Formula & Case & Theory & Remark & Result \\
\hline
interstitial O near the interface of orthorhombic Hf0.5Zr0.5O2(100) on amorphous SiO2 & 0.1 Å into the orthorhombic Hf0.5Zr0.5O2 from interface 1, bonded to 2 Hf + 1 Zr at charge +1, bonded to 1 Hf + 1 Si + 1 Zr at charge -2 & TASK & one site in one model; the defect moves or rebonds away from this site; the same calculation in HSE06 missed its lab check & (+1/0) charge transition level above the VBM of orthorhombic Hf$_{0.5}$Zr$_{0.5}$O$_2$ 1.34 eV; (0/-2) charge transition level above the VBM of orthorhombic Hf$_{0.5}$Zr$_{0.5}$O$_2$ 1.14 eV \\
O vacancy near the interface of orthorhombic Hf$_{0.5}$Zr$_{0.5}$O$_2$(100) on amorphous Al$_2$O$_3$ & d$_{int}$ = 0.0 Å (in a-Al$_2$O$_3$, from interface #1) & HSE06 hybrid DFT & one site in one model; one charge is only metastable; the glass itself may hold the carrier; this method missed its lab check & (-1/-2) charge transition level above the VBM of orthorhombic Hf$_{0.5}$Zr$_{0.5}$O$_2$ 5.73 eV \\